DFT results

Formula  Symmetry  Case  Method  Remark  Result
Na2ThF6  P321  (10-10) surface, ending in F over Na, from the bulk band edges  HSE  -  ionization energy 9.4 eV
orthorhombic CdZnS2  Pmc2_1  vanadium atom occupying a zinc lattice site  r²SCAN with HSE06 band edges  -  luminescence band width at room temperature for capture of a hole by the defect with charge 0 0.40 eV
K3Os(SO2)(CN)4·H2O  P-1  (010) surface, ending in ONH over H, from the bulk band edges  r²SCAN+rVV10  -  E_vac − E_CBM 3.1 eV
molybdenite (molybdenum disulfide)  P6_3/mmc  N(S)-Se(S) pair  HSE  -  E_bind for p-type limit, EF = Ev (positive means attraction) 0.03 eV; E_bind for neutral defects (positive means attraction) 0.03 eV
BaTeS3  Pnma  (100) surface, ending in Te over 3 S, from the bulk band edges  r²SCAN+rVV10  -  E_vac − E_CBM 2.8 eV
monoclinic Y2OS2  P2_1/c  Cr(Y), crystallographic site 4e at (0.36, 0.55, 0.25), synthesis conditions most favoring the defect  r²SCAN with HSE06 band edges  further charges may be stable  defect formation energy with EF halfway between the VBM and CBM 1.66 eV
β-gallium oxide  -  Be(Ga)-Mg(Ga) pair  r²SCAN  -  lowest energy found at a separation of 4.47 Å relative to the nearest-neighbor pair (charge state -2) -0.10 eV
triclinic AgBi3O2(PO4)2  P1  H(i)  r²SCAN with HSE06 band edges  -  ε(+/0) − Ev 2.73 eV; Ec − ε(+/0) 0.99 eV; ε(0/−) − Ev 2.79 eV; Ec − ε(0/−) 0.93 eV
triclinic V7O13(103) slab  P-1  top layer half a plane of O, then half a plane of O and O  r²SCAN  -  vertical relaxation of surface oxygen (negative towards the centre of the slab) -0.15 Å
Sn0.067Pb0.933Se  Fm-3m  random solid solution  r²SCAN+rVV10  -  E_mix 1.1 meV/atom; symmetric Margules parameter W 0.035 eV per shared site; crystal density 8.08 g/cc; relative volume of mixing ΔV_mix/V_Vegard 0.1 %
rhombohedral Bi2GeSe4  R-3m  -  r²SCAN+rVV10  -  energy per unit area required to peel a layer from the bulk 18.5 meV/Å²; exfoliation energy E_exf 38 meV/atom; monolayer ionization potential 5.87 eV
triclinic Ba2ZnB6O12(-113) slab  P-1  top layer O, then O and O  r²SCAN  -  vertical relaxation of surface oxygen (negative towards the centre of the slab) -0.11 Å
cubic Zn4Te3Se  P-43m  N(Se), Δμ at the growth limit of lowest defect ΔHf  r²SCAN+rVV10 with HSE06 band edges  -  formation energy (charge 0, Fermi level at VBM) 2.52 eV; formation energy (charge -1, Fermi level at VBM) 2.60 eV
tetragonal Mg2Ir5GaB2  P4/mbm  neutral V(B), B-rich  r²SCAN  -  E_f (unrelaxed) 2.38 eV; change in net magnetisation 0.0 μ_B
orthorhombic SrNb8O14(010) slab  Pbam  top layer half a plane of O, then O, from the bulk band edges  HSE  -  ionization energy 6.2 eV
MgSO4  Pnma  interstitial H  HSE  -  ε(+/−) − Ev 4.99 eV; Ec − ε(+/−) 2.85 eV